First-principles data

Task: estimate the rev-vdW-DF2 result for a 3-atom cluster of tin on an α-cristobalite SiO2(101) slab terminated with 4.9 single silanols nm⁻² (best structure from the search, no reaction with the substrate) (remark: the same calculation in r2SCAN+rVV10 missed its lab check; the program warned about an electronic state; the flat form isn't level).
Answer: binding energy per atom against free atoms (positive if bound) 2.07 eV

Q: What does r²SCAN-D4//ωB97X-D3(BJ) give for gaseous Ti(NEtMe)⁺ (triplet, rearranged, cation of: (ethylmethylamido)titanium) (remark: the singlet is spin-contaminated, so the true gap is probably about twice this)?
A: The electronic energy of the singlet relative to the triplet is 0.46 eV.

Q: What does DD-r²SCAN give for a Tc-for-Ga substitution in beta-Ga2O3 (Ga site surrounded by 6 O atoms averaging 2.00 Å away, m_tot(q = +3) = 1 μB, m_tot(q = +2) = 2 μB, q = +3 not in its ground-state configuration) (remark: such values missed their lab check)?
A: The vertical emission energy if radiative (electron capture at charge +3) is 3.88 eV.

Task: estimate the optB88-vdW//rev-vdW-DF2 result for the B-transfer step from adsorbed BOH to the Mo(110) surface, BOH* → OH* + B* (remark: not checked against measurements).
Answer: reaction energy (each species adsorbed separately) 0.03 eV

Q: What does B2GP-PLYP-D3(BJ)//ωB97X-D3(BJ) give for the removal of NiPr2 from gaseous SnCl3(NiPr2) to leave SnCl3 (remark: not checked against measurements)?
A: The bond dissociation energy at 0 K is 2.61 eV.

Task: estimate the rev-vdW-DF2 result for I in place of one N atom in the top plane of the TiN(100) surface (I relaxes off the site) (remark: this method missed its lab check on pure metals; run without spin, though it may be magnetic).
Answer: substitution energy (I taken from gaseous HI minus ½ H2, N returned to gaseous NH3 minus 3/2 H2) -0.55 eV

Task: estimate the DFT (r2SCAN) result for β-Ga2O3 (C2/m) with I on 2.78% of the O sites (1.6×10²¹ cm⁻³) (periodic array of neutral dopants, site beside 3 Ga (1 of them tetrahedral), at the undoped r2SCAN lattice, no spin-orbit coupling) (remark: not checked against measurements; forms that distort the whole host were lower; the valence band edge is ill-defined).
Answer: shift on doping of the lowest level into which the valence band edge splits -0.150 eV, spectral weight of the lowest level into which the valence band edge splits 56 %, shift on doping of the second-lowest level into which the valence band edge splits -0.038 eV, spectral weight of the second-lowest level into which the valence band edge splits 11 %, shift on doping of the third-lowest level into which the valence band edge splits 0.789 eV and spectral weight of the third-lowest level into which the valence band edge splits 18 %

Q: What does r²SCAN with HSE06 band edges give for a Hf-for-C substitution in 3C-SiC (remark: a charge may not be stable)?
A: The zero phonon line (hole capture at charge +1) is 1.65 eV, the relaxation energy (hole capture at charge +1) is 0.44 eV, the mean phonon energy (hole capture at charge +1) is 50 meV, the lower bound on the Huang Rhys factor (hole capture at charge +1) is 8.8, the classical barrier to nonradiative capture (hole capture at charge +1) is 0.83 eV and the emission width at 300 K (hole capture at charge +1) is 0.40 eV.